Computed values

[r2SCAN+rVV10] α-quartz SiO2(0001) surface with 9.7 F atoms/nm², etch step (*O)SiF3 + HF(g) → *OH + SiF4(g) (HF breaking the last Si-O back bond; once the site has reacted with 1 HF), periodic slab with a lateral area of 1.44 nm²: Δμ_z per cell (TS − initial surface, z pointing out of the surface) = -0.19 e Å, Δμ per cell along the outward normal (final minus initial surface, any gaseous product removed) = 0.02 e Å
[r2SCAN+rVV10] β-Si3N4(10-10) with surface group densities of 4.5 nm⁻² for NH2 and 4.5 nm⁻² for NH, etch step (*N)3Si(NH2) + HF(g) + HF(g) → (*N)3SiF + HF(g) + NH3(g) (HF replacing NH2, with a second HF as the proton's relay), periodic slab with a lateral area of 1.32 nm²: Δμ per cell along the outward normal (final minus initial surface, any gaseous product removed) = -0.15 e Å
[r2SCAN+rVV10] H-covered Si(110), reaction GaCH3(g) + H* → GaH(CH3)* (insertion in a surface bond) at a surface Si atom, 1.25 nm² cell: change in the supercell dipole moment along the outward surface normal from the pre-reaction surface to the TS = 0.19 e Å, q_Hirshfeld(reacting Si) at the TS = 0.01 e, q_Hirshfeld(reacting H) at the TS = -0.10 e, q_Hirshfeld(reacting Ga) at the TS = 0.26 e, change in the cell's outward dipole (with the products adsorbed, from the surface before the step) = 0.06 e Å
[r2SCAN+rVV10] otherwise Cl-covered Si(001)-2×1, reaction Br* + H* → HBr(g) (recombinative desorption) at the two atoms of one dimer (Ge-Br and Ge-H), 2.36 nm² cell: change in the supercell dipole moment along the outward surface normal from the pre-reaction surface to the TS = 0.27 e Å, q_Hirshfeld(reacting H) at the TS = 0.07 e, q_Hirshfeld(reacting Br) at the TS = 0.11 e, reaction-induced change in the cell's outward surface dipole, with any gaseous byproduct removed, relative to the surface before the step = 0.06 e Å
[r2SCAN+rVV10] Ge(111) with a monolayer of H (one on each outermost Ge atom), etch step (*Ge)3GeH + CF2(g) → (*Ge)2GeH-CF2-*Ge (CF2 inserting into the Ge-Ge back bond), periodic slab with a lateral area of 1.25 nm²: Δμ_z per cell (TS − initial surface, z pointing out of the surface) = -0.02 e Å, Hirshfeld partial charge on the reacting carbon in the transition state = 0.08 e, shift in the cell's outward dipole moment in the adsorbed-product state, referenced to the surface before the step = -0.19 e Å